Simulation summary

InGaAsP (P1) by r2SCAN+D4 → ΔH_mix relative to InGaP2 (Cmmm) and InGaAs2 (Cmmm) 3.539 meV atom⁻¹